Calculated properties

| crystal | space group | system | method | remark | result |
|---|---|---|---|---|---|
| gaseous ScCp | - | name: (cyclopentadienyl)scandium | ωB97M-V//ωB97X-D3(BJ) | - | lowest-energy spin multiplicity 3 |
| isolated Ar⁰–Ni⁰ atom pair | - | lowest electronic state found, relative to the separate atoms | scalar-relativistic PBE0 | not checked against measurements | interaction energy at a separation of 1.8 Å 1.744 eV; interaction energy at a separation of 2 Å 0.832 eV; interaction energy at a separation of 2.2 Å 0.383 eV; interaction energy at a separation of 2.4 Å 0.202 eV; interaction energy at a separation of 2.6 Å 0.119 eV; interaction energy at a separation of 2.8 Å 0.070 eV |
| C40 moly disilicide | - | Ti_i center | HSE | - | d_min(Ti–Si), q = +2 2.20 Å; d_min(Ti–Si), q = 0 2.22 Å |
| an isolated pair of neutral Sb and Ir atoms | - | lowest electronic state found, positive if the Ir end is positive | scalar-relativistic r2SCAN | - | μ(R = 1.5 Å) -0.86 D; μ(R = 1.6 Å) -0.69 D; μ(R = 1.8 Å) -0.69 D; μ(R = 2 Å) -0.84 D; μ(R = 2.2 Å) -0.95 D |
| isolated Zr⁰–Sb⁰ atom pair | - | lowest electronic state found, relative to the separate atoms | scalar-relativistic LDA | not checked against measurements | interaction energy at a separation of 0.8 Å 594.3 eV; interaction energy at a separation of 0.9 Å 369.0 eV; interaction energy at a separation of 1 Å 239.1 eV; interaction energy at a separation of 1.1 Å 159.1 eV; interaction energy at a separation of 1.2 Å 107.0 eV; interaction energy at a separation of 1.3 Å 71.51 eV |
| free-standing (101) slab of tetragonal (P42/nmc) Hf0.5Zr0.5O2 with 5 cation layers | - | indexed on a 3.6 × 3.6 × 5.2 Å cell, Hf and Zr in alternate planes, at +1.5% biaxial strain, bare | r2SCAN+rVV10 | not checked against measurements; it may have no barrier to the lower form; only metastable | average bond length d_avg in cation layer 1 counted from the face on the positive side of the polarization 2.123 Å; average bond length d_avg in cation layer 2 counted from the face on the positive side of the polarization 2.142 Å; average bond length d_avg in cation layer 3 counted from the face on the positive side of the polarization 2.148 Å; average bond length d_avg in cation layer 4 counted from the face on the positive side of the polarization 2.137 Å; average bond length d_avg in cation layer 5 counted from the face on the positive side of the polarization 2.117 Å |
| CuCl2(001) | - | reaction Cu* + 2 Cl* + 2 N2H4(g) → Cu vacancy + CuCl2(N2H4)2(g) at a top Cu atom (originally bonded to 4 Cl), 1.67 nm² cell | rev-vdW-DF2//r2SCAN+rVV10 | not checked against measurements; a lower magnetic state may exist; its electronic state is in doubt | overall ΔE per removed atom 0.52 eV |
| isolated O adatom on an unsupported MoSi2N4 monolayer | - | - | r2SCAN+rVV10 | not checked against measurements | E_f(q = 0), O2 gas reference 0.82 eV |
| SiO2/Si(001) stack compressed biaxially by 1.5% | - | Si atom (bonded to 1 O at 1.66 Å and 3 Si at 2.34 to 2.38 Å; 0.8 Å into the Si from the interface) in a stack | r2SCAN ΔSCF on HSE06 geometries | atoms' shifts narrowly missed their lab check; one small model of the interface; the frozen core made Si's shifts 12% too large in test molecules | Si 2p BE shift (reference: mean Si⁰ peak position inside the Si layer) 0.97 eV |
| amorphous In-Ga-Zn oxide (In:Ga:Zn = 4:2:3) | - | Ga atom (with a share of the trapped electrons; neighbours O at 1.87, 1.90 and 1.97 Å; nearest metal In at 2.65 Å; 1.51 Å from the defect) at an O vacancy (charge 0; the missing O was bonded to 1 In and 2 Ga; nearest metals Ga at 1.5 Å, In at 1.7 Å, Ga at 2.9 Å, In at 3.0 Å and Zn at 3.2 Å) | HSE06 on r2SCAN geometries | such values missed their lab check; a learned potential made the glass | quadrupole interaction constant C_Q of the ⁷¹Ga nucleus 24.3 MHz; ηQ 0.83 |
| amorphous Al2O3 with 7.2 OH per nm² | - | MoO2Cl2 adsorbed on a full inhibitor layer of butylamine (bound by BuNH2 + OH* → C4H10N* + H2O; 3.6 per nm²), less one molecule per cell,, 1.11 nm² cell | transition-state theory on ωB97M-V//r2SCAN+rVV10 | not checked against measurements; one patch of a glass that a learned potential made; the slab has a lower form; with estimated vibrations | Arrhenius activation energy of molecular desorption at 400 °C 1.31 eV; common logarithm of k_des in s⁻¹ for the molecularly adsorbed species leaving intact at 250 °C 5.3; common logarithm of k_des in s⁻¹ for the molecularly adsorbed species leaving intact at 400 °C 8.1; common logarithm of k_des in s⁻¹ for the molecularly adsorbed species leaving intact at 550 °C 9.9 |
| monoclinic zirconium oxide | - | La_Zr center, charge 0, spin 1/2, about C1 symmetry, nucleus: Zr with 7 O at 2.03 to 2.47 Å, 2.05 Å from the atom with the most spin | HSE | a lower, rearranged state exists; the isotropic part is numerically unsure by about 3 MHz; the isotropic part lacks core polarization | ⁹¹Zr Fermi contact term A_iso 14.1 MHz |
| Cl2 on AlN(0001) where each top Al atom carries either NH2 (three in four) or NH3 (one in four) | - | coverage 1.00 per nm², intact | rev-vdW-DF2//r2SCAN+rVV10 | not checked against measurements; the slab has an unscreened polarization field | adsorbate binding energy Eb (more negative = stronger binding) -0.60 eV |
| reaction Ir(MeCp)(cod)* → Ir(cyclo[CCH2CH2CHCHCH2CH2CH])(MeCp)* + H* on Ir(111) precovered with 5.6 NH per nm² | - | 1.61 nm² cell, cod: 1,5-cyclooctadiene | optB88-vdW//rev-vdW-DF2 | the same calculation in rev-vdW-DF2 missed its lab check on clean surfaces' barriers; the layer has a lower arrangement that the search missed; the search may have missed a lower arrangement of the layer | energy barrier for the surface reaction from the adsorbed initial state 1.23 eV |
| removal of one hydrogen atom from an isolated BH2(OH) molecule to leave BH(OH) | - | - | ωB97M-V//ωB97X-D3(BJ) | not checked against measurements | bond dissociation energy at 0 K 4.46 eV |
| gas-phase reaction [CoI2]2 → 2 CoI2 | - | - | a collision-limit estimate on ωB97M(2)//PBE0-D3(BJ) | not checked against measurements; a ground state's spin is unsure; spin-orbit coupling is treated only roughly | log10 k∞ (s⁻¹), upper bound, 200 °C 2.2; log10 k∞ (s⁻¹), upper bound, 300 °C 4.9; log10 k∞ (s⁻¹), upper bound, 400 °C 6.8 |
| gas-phase dissociative electron attachment e⁻ + Si(NH2)(OMe) → Si(OMe) + NH2⁻ | - | - | r2SCAN-D4//ωB97X-D3(BJ) | not checked against measurements | minimum energy thermochemically required for the reaction at 0 K 3.73 eV |
| adsorbate-free Cu(111) against model SiOCH (methylated a-SiO2, 2.8 Si-bound CH3 and 1.4 OH per square nanometre) | - | initial uptake of bis(diethylamino)silane with no inhibitor, precursor at 10 Pa | transition-state theory on rev-vdW-DF2//r2SCAN+rVV10 (no better than guessing on published processes) | this method missed its lab check on sticking probabilities; first steps on ideal surfaces, not a film's selectivity; one patch of a glass that a learned potential made; the slab may have a lower form; this approach missed its lab check on selectivity; uptake on Cu(111) may be too high; uptake on SiOCH may be too high | log10(R_Cu(111)/R_SiOCH) for uptake at 150 °C 2.6; log10(R_Cu(111)/R_SiOCH) for uptake at 250 °C 3.5; log10(R_Cu(111)/R_SiOCH) for uptake at 350 °C 4.2 |
| NH2/NH-terminated amorphous Si3N4 (4.3 NH2/nm², 4.3 NH/nm²) | - | reaction NH2* + OctSH → C8H17S* + NH3 (OctSH = 1-octanethiol), 2.33 nm² cell | optB88-vdW//r2SCAN+rVV10 | not checked against measurements; its edge-sharing tetrahedra may be unusually reactive; one patch of a glass that a learned potential made; the slab has a lower form | reaction energy with the products still adsorbed, referenced to the separated reactants -1.17 eV; reaction energy between isolated reactants and isolated products -0.61 eV; product desorption energy 0.55 eV |
| TiN (titanium mononitride) | Fm-3m | randomly located titanium vacancy defects (V_Ti), 5.8 per 100 lattice sites, or 12% of the Ti sites, atoms at rest, averaged over directions | PBEsol + Kubo-Greenwood | not checked against measurements | ρ0 62.1 μΩ·cm; concentration-normalised residual resistivity of the defects 11 μΩ cm per % of sites |
| monoclinic P21/c ZrO2 with 6.25% cation-site La doping and 1.56% of O sites vacant for charge compensation | - | clamped to the polar phase's (001) plane at +3% biaxial strain, in its own lowest orientation, one quasi-random Zr30La2O63 cell | r2SCAN+rVV10 | - | calculated density 5.749 g/cm3; effective polar phonon frequency 323 cm^-1 |
| OH⁻-induced splitting of Si(OSiH3)2(OCH3)-OSiH3 (SiO2 model cluster) at its Si–O bond under aqueous conditions | - | 3 further explicit waters, etchant at 1 mol/L, associative path | LC-ωPBE-D3(BJ)/SMD//B3LYP-D4 | this method missed its lab check | Gibbs energy of activation at 25 °C taken as the largest increase from the reactants or any preceding minimum 62.5 kJ mol⁻¹; per-bond log10 TST rate (rate in s⁻¹) for 1 M etchant at T = 25 °C 1.8 |
| amorphous SiO2 surface carrying 4.1 × 10¹⁴ OH/cm² | - | band of the Si-H stretch of SiH bonded to two Cl and O (one mode per cell) at the reacting site before the step O-SiHCl2* + H2O → O-SiHCl(OH)* + HCl (earlier: SiHCl3 binds at O-H and loses Cl as HCl), 1.5 nm² cell | GGA-PBEsol | not checked against measurements; one small patch, and a learned potential made the glass; rough, from few k-points | infrared band strength per cell, summed over the two in-plane axes 35 km/mol |
| ZnInGaO4 | R3m | Re on Ga's site | DD-RSH-CAM | - | PL band width W(300 K) for electron capture by the +3 state 0.74 eV |